Simulation summary

gas-phase ligand-exchange reaction SiHBr3 + SiH4 → SiH2Br2 + SiH3Br; transition-state theory with Eckart tunneling on PBE0-D3(BJ)//ωB97X-D3(BJ) (remark: not checked against measurements); log₁₀[k∞(100 °C)/(cm³ molec⁻¹ s⁻¹)] -36.7; log₁₀[k∞(200 °C)/(cm³ molec⁻¹ s⁻¹)] -31.6; log₁₀[k∞(300 °C)/(cm³ molec⁻¹ s⁻¹)] -28.3; log₁₀[k∞(400 °C)/(cm³ molec⁻¹ s⁻¹)] -25.9
gas-phase silylation Cu(dmap)2 + SiHCl3 → Cu(SiCl3)(dmap) + Hdmap, Hdmap: 1-dimethylamino-2-propanol, dmap: 1-dimethylamino-2-propoxide; transition-state theory with Eckart tunneling on r2SCAN-D4//ωB97X-D3(BJ) (remark: not checked against measurements); log₁₀[k∞(100 °C)/(cm³ molec⁻¹ s⁻¹)] -20.5; log₁₀[k∞(200 °C)/(cm³ molec⁻¹ s⁻¹)] -19.5; log₁₀[k∞(300 °C)/(cm³ molec⁻¹ s⁻¹)] -18.9; log₁₀[k∞(400 °C)/(cm³ molec⁻¹ s⁻¹)] -18.5
vapor-phase protolysis MoO2Br2 + CH3C(O)OH -> MoO2(CH3C(O)O)Br + HBr; transition-state theory with Eckart tunneling on PBE0-D3(BJ)//ωB97X-D3(BJ) (remark: the same calculation in ωB97M-V missed its lab check on rates); log₁₀[k∞(100 °C)/(cm³ molec⁻¹ s⁻¹)] -19.7; log₁₀[k∞(200 °C)/(cm³ molec⁻¹ s⁻¹)] -18.7; log₁₀[k∞(300 °C)/(cm³ molec⁻¹ s⁻¹)] -18.1; log₁₀[k∞(400 °C)/(cm³ molec⁻¹ s⁻¹)] -17.6
gas-phase protolysis Hf(N(CH3)2)3Cp + N2H4 → Hf(N(CH3)2)2(NH2NH)Cp + HN(CH3)2; transition-state theory with Eckart tunneling on PW6B95-D3(BJ)//ωB97X-D3(BJ) (remark: the same calculation in ωB97M-V missed its lab check on rates); log₁₀[k∞(100 °C)/(cm³ molec⁻¹ s⁻¹)] -19.0; log₁₀[k∞(200 °C)/(cm³ molec⁻¹ s⁻¹)] -18.4; log₁₀[k∞(300 °C)/(cm³ molec⁻¹ s⁻¹)] -18.0; log₁₀[k∞(400 °C)/(cm³ molec⁻¹ s⁻¹)] -17.6
gas-phase ligand exchange Ti(CH3)2CpCl + Al(CH3)3 → Ti(CH3)3Cp + Al(CH3)2Cl; transition-state theory with Eckart tunneling on ωB97M-V//ωB97X-D3(BJ) (remark: not checked against measurements; overstated, as the saddle lies below the reactants); log₁₀[k∞(100 °C)/(cm³ molec⁻¹ s⁻¹)] -12.8; log₁₀[k∞(200 °C)/(cm³ molec⁻¹ s⁻¹)] -13.0; log₁₀[k∞(300 °C)/(cm³ molec⁻¹ s⁻¹)] -13.4; log₁₀[k∞(400 °C)/(cm³ molec⁻¹ s⁻¹)] -13.7
gas-phase addition Mo((CH3)3CN)2(N(CH3)2)2 + HCl → Mo((CH3)3CNH)((CH3)3CN)(N(CH3)2)2Cl; transition-state theory with Eckart tunneling on PBE0-D3(BJ)//ωB97X-D3(BJ) (remark: not checked against measurements; overstated, as the saddle lies below the reactants; may be far slower at low pressure); log₁₀[k∞(100 °C)/(cm³ molec⁻¹ s⁻¹)] -9.5; log₁₀[k∞(200 °C)/(cm³ molec⁻¹ s⁻¹)] -9.8; log₁₀[k∞(300 °C)/(cm³ molec⁻¹ s⁻¹)] -10.4; log₁₀[k∞(400 °C)/(cm³ molec⁻¹ s⁻¹)] -10.9
reaction of SiH2FI with HF to form SiH2F2 and HI in the gas phase; transition-state theory with Eckart tunneling on r2SCAN-D4//ωB97X-D3(BJ) (remark: the same calculation in ωB97M-V missed its lab check on rates); log₁₀[k∞(100 °C)/(cm³ molec⁻¹ s⁻¹)] -23.5; log₁₀[k∞(200 °C)/(cm³ molec⁻¹ s⁻¹)] -21.3; log₁₀[k∞(300 °C)/(cm³ molec⁻¹ s⁻¹)] -19.8; log₁₀[k∞(400 °C)/(cm³ molec⁻¹ s⁻¹)] -18.7
the gas-phase ligand exchange Mo(N(CH3)2)4 + Al(CH3)3 → Mo(N(CH3)2)3(CH3) + Al(N(CH3)2)(CH3)2; transition-state theory with Eckart tunneling on ωB97M-V//ωB97X-D3(BJ) (remark: not checked against measurements; overstated, as the saddle lies below the reactants); log₁₀[k∞(100 °C)/(cm³ molec⁻¹ s⁻¹)] -15.3; log₁₀[k∞(200 °C)/(cm³ molec⁻¹ s⁻¹)] -15.2; log₁₀[k∞(300 °C)/(cm³ molec⁻¹ s⁻¹)] -15.1; log₁₀[k∞(400 °C)/(cm³ molec⁻¹ s⁻¹)] -14.9
the gas-phase protolysis Ti(NH2)I3 + NH3 → Ti(NH2)2I2 + HI; transition-state theory with Eckart tunneling on ωB97M-V//ωB97X-D3(BJ) (remark: this method missed its lab check on rates); log₁₀[k∞(100 °C)/(cm³ molec⁻¹ s⁻¹)] -20.8; log₁₀[k∞(200 °C)/(cm³ molec⁻¹ s⁻¹)] -19.3; log₁₀[k∞(300 °C)/(cm³ molec⁻¹ s⁻¹)] -18.3; log₁₀[k∞(400 °C)/(cm³ molec⁻¹ s⁻¹)] -17.6
gas-phase protolysis Ni(dmap)2 + N2H4 → Ni(NH2NH)(dmap) + Hdmap, Hdmap: 1-dimethylamino-2-propanol, dmap: 1-dimethylamino-2-propoxide; transition-state theory with Eckart tunneling on PW6B95-D3(BJ)//ωB97X-D3(BJ) (remark: the same calculation in ωB97M-V missed its lab check on rates; spin-contaminated; part of the path wasn't followed, so the barrier may be higher); log₁₀[k∞(100 °C)/(cm³ molec⁻¹ s⁻¹)] -23.6; log₁₀[k∞(200 °C)/(cm³ molec⁻¹ s⁻¹)] -21.6; log₁₀[k∞(300 °C)/(cm³ molec⁻¹ s⁻¹)] -20.3; log₁₀[k∞(400 °C)/(cm³ molec⁻¹ s⁻¹)] -19.3
the gas-phase protolysis W(NH2)3Cl2 + NH3 → W(NH2)4Cl + HCl; transition-state theory with Eckart tunneling on CCSD(T)//ωB97X-D3(BJ) (remark: the same calculation in ωB97M-V missed its lab check on rates; strong spin-orbit coupling is left out; its basis overbinds saddles with such heavy atoms, so the barrier is probably too low); log₁₀[k∞(100 °C)/(cm³ molec⁻¹ s⁻¹)] -18.0; log₁₀[k∞(200 °C)/(cm³ molec⁻¹ s⁻¹)] -17.0; log₁₀[k∞(300 °C)/(cm³ molec⁻¹ s⁻¹)] -16.4; log₁₀[k∞(400 °C)/(cm³ molec⁻¹ s⁻¹)] -15.9
the gas-phase protolysis SnCl3F + HF → SnCl2F2 + HCl; transition-state theory with Eckart tunneling on ωB97M-V//ωB97X-D3(BJ) (remark: this method missed its lab check on rates); log₁₀[k∞(100 °C)/(cm³ molec⁻¹ s⁻¹)] -21.0; log₁₀[k∞(200 °C)/(cm³ molec⁻¹ s⁻¹)] -19.3; log₁₀[k∞(300 °C)/(cm³ molec⁻¹ s⁻¹)] -18.2; log₁₀[k∞(400 °C)/(cm³ molec⁻¹ s⁻¹)] -17.4
gas-phase abstraction Ni(N,N,N',N'-tetramethylethylenediamine)Cl2 + Cl → Ni(CH3N(CH2)CH2CH2N(CH3)CH3)Cl2 + HCl, tmeda: tetramethylethylenediamine; transition-state theory with Eckart tunneling on ωB97M-V//ωB97X-D3(BJ) (remark: not checked against measurements; spin-contaminated; part of the path wasn't followed, so the barrier may be higher; a lower saddle may exist); log₁₀[k∞(100 °C)/(cm³ molec⁻¹ s⁻¹)] -22.4; log₁₀[k∞(200 °C)/(cm³ molec⁻¹ s⁻¹)] -20.5; log₁₀[k∞(300 °C)/(cm³ molec⁻¹ s⁻¹)] -19.1; log₁₀[k∞(400 °C)/(cm³ molec⁻¹ s⁻¹)] -18.2
gas-phase silylation reaction SnCl2 + Si2Cl6 → Sn(SiCl3)Cl + SiCl4; transition-state theory with Eckart tunneling on r2SCAN-D4//ωB97X-D3(BJ) (remark: not checked against measurements); log₁₀[k∞(100 °C)/(cm³ molec⁻¹ s⁻¹)] -33.5; log₁₀[k∞(200 °C)/(cm³ molec⁻¹ s⁻¹)] -29.7; log₁₀[k∞(300 °C)/(cm³ molec⁻¹ s⁻¹)] -27.2; log₁₀[k∞(400 °C)/(cm³ molec⁻¹ s⁻¹)] -25.4
the gas-phase oxidative addition Rh(C2H4)2(acac) + HF → RhH(C2H4)2(acac)F, acac: acetylacetonate; transition-state theory with Eckart tunneling on PW6B95-D3(BJ)//ωB97X-D3(BJ) (remark: the same calculation in ωB97M-V missed its lab check on rates; may be far slower at low pressure); log₁₀[k∞(100 °C)/(cm³ molec⁻¹ s⁻¹)] -35.2; log₁₀[k∞(200 °C)/(cm³ molec⁻¹ s⁻¹)] -30.5; log₁₀[k∞(300 °C)/(cm³ molec⁻¹ s⁻¹)] -27.4; log₁₀[k∞(400 °C)/(cm³ molec⁻¹ s⁻¹)] -25.1
reaction of NbF5 with CH3CH2OH to form Nb(CH3CH2O)F4 and HF in the gas phase; transition-state theory with Eckart tunneling on r2SCAN-D4//ωB97X-D3(BJ) (remark: the same calculation in ωB97M-V missed its lab check on rates; overstated, as the saddle lies below the reactants); log₁₀[k∞(100 °C)/(cm³ molec⁻¹ s⁻¹)] -12.9; log₁₀[k∞(200 °C)/(cm³ molec⁻¹ s⁻¹)] -13.3; log₁₀[k∞(300 °C)/(cm³ molec⁻¹ s⁻¹)] -13.5; log₁₀[k∞(400 °C)/(cm³ molec⁻¹ s⁻¹)] -13.6
the gas-phase protolysis TaH2(CH3)Cl2 + H2 → TaH3Cl2 + CH4; transition-state theory with Eckart tunneling on PW6B95-D3(BJ)//ωB97X-D3(BJ) (remark: the same calculation in ωB97M-V missed its lab check on rates); log₁₀[k∞(100 °C)/(cm³ molec⁻¹ s⁻¹)] -22.2; log₁₀[k∞(200 °C)/(cm³ molec⁻¹ s⁻¹)] -20.1; log₁₀[k∞(300 °C)/(cm³ molec⁻¹ s⁻¹)] -18.7; log₁₀[k∞(400 °C)/(cm³ molec⁻¹ s⁻¹)] -17.7
the gas-phase insertion SiH2I2 + SiF2 → SiHF2SiHI2; transition-state theory with Eckart tunneling on PBE0-D3(BJ)//ωB97X-D3(BJ) (remark: the same calculation in ωB97M-V missed its lab check on rates; may be far slower at low pressure); log₁₀[k∞(100 °C)/(cm³ molec⁻¹ s⁻¹)] -25.9; log₁₀[k∞(200 °C)/(cm³ molec⁻¹ s⁻¹)] -23.5; log₁₀[k∞(300 °C)/(cm³ molec⁻¹ s⁻¹)] -21.9; log₁₀[k∞(400 °C)/(cm³ molec⁻¹ s⁻¹)] -20.8
gas-phase abstraction Ru(acac)2(CO)2 + CH3 → Ru(CH3C(O)CHC(CH2)O)(acac)(CO)2 + CH4, acac: acetylacetonate; transition-state theory with Eckart tunneling on r2SCAN-D4//ωB97X-D3(BJ) (remark: not checked against measurements); log₁₀[k∞(100 °C)/(cm³ molec⁻¹ s⁻¹)] -15.8; log₁₀[k∞(200 °C)/(cm³ molec⁻¹ s⁻¹)] -15.4; log₁₀[k∞(300 °C)/(cm³ molec⁻¹ s⁻¹)] -15.1; log₁₀[k∞(400 °C)/(cm³ molec⁻¹ s⁻¹)] -14.8
gas-phase Ir(hfac)(CO)2 + N2H4 ⟶ Ir(NH2NH)(CO)2 + Hhfac, Hhfac: hexafluoroacetylacetone (enol), hfac: hexafluoroacetylacetonate; transition-state theory with Eckart tunneling on PW6B95-D3(BJ)//ωB97X-D3(BJ) (remark: the same calculation in ωB97M-V missed its lab check on rates); log₁₀[k∞(100 °C)/(cm³ molec⁻¹ s⁻¹)] -21.9; log₁₀[k∞(200 °C)/(cm³ molec⁻¹ s⁻¹)] -20.4; log₁₀[k∞(300 °C)/(cm³ molec⁻¹ s⁻¹)] -19.4; log₁₀[k∞(400 °C)/(cm³ molec⁻¹ s⁻¹)] -18.7
gas-phase ligand-exchange reaction InF3 + GeH4 → InHF2 + GeH3F; transition-state theory with Eckart tunneling on PBE0-D3(BJ)//ωB97X-D3(BJ) (remark: not checked against measurements); log₁₀[k∞(100 °C)/(cm³ molec⁻¹ s⁻¹)] -14.3; log₁₀[k∞(200 °C)/(cm³ molec⁻¹ s⁻¹)] -13.9; log₁₀[k∞(300 °C)/(cm³ molec⁻¹ s⁻¹)] -13.7; log₁₀[k∞(400 °C)/(cm³ molec⁻¹ s⁻¹)] -13.4
the gas-phase ligand exchange Sn(CH3)4 + BH3 → SnH(CH3)3 + BH2CH3; transition-state theory with Eckart tunneling on PW6B95-D3(BJ)//ωB97X-D3(BJ) (remark: not checked against measurements); log₁₀[k∞(100 °C)/(cm³ molec⁻¹ s⁻¹)] -14.8; log₁₀[k∞(200 °C)/(cm³ molec⁻¹ s⁻¹)] -14.3; log₁₀[k∞(300 °C)/(cm³ molec⁻¹ s⁻¹)] -14.0; log₁₀[k∞(400 °C)/(cm³ molec⁻¹ s⁻¹)] -13.7
the gas-phase ligand exchange Rh(EtCp)(CO)2 + AlCl3 → RhCl(CO)2 + Al(EtCp)Cl2; transition-state theory with Eckart tunneling on ωB97M-V//ωB97X-D3(BJ) (remark: not checked against measurements; in ωB97M-V at 300 °C it's limited by the products' separation, so only an upper bound); log₁₀[k∞(100 °C)/(cm³ molec⁻¹ s⁻¹)] -29.0; log₁₀[k∞(200 °C)/(cm³ molec⁻¹ s⁻¹)] -24.7; log₁₀[k∞(300 °C)/(cm³ molec⁻¹ s⁻¹)] -21.8; log₁₀[k∞(400 °C)/(cm³ molec⁻¹ s⁻¹)] -19.8
vapor-phase conversion of Ru(CH2CHCH2)2 into RuH(CH2CHCH2)2(OH) via H2O oxidative addition; transition-state theory with Eckart tunneling on CCSD(T)//ωB97X-D3(BJ) (remark: the same calculation in ωB97M-V missed its lab check on rates; may be far slower at low pressure; its basis overbinds saddles with such heavy atoms, so the barrier is probably too low); log₁₀[k∞(100 °C)/(cm³ molec⁻¹ s⁻¹)] -17.5; log₁₀[k∞(200 °C)/(cm³ molec⁻¹ s⁻¹)] -16.8; log₁₀[k∞(300 °C)/(cm³ molec⁻¹ s⁻¹)] -16.2; log₁₀[k∞(400 °C)/(cm³ molec⁻¹ s⁻¹)] -15.8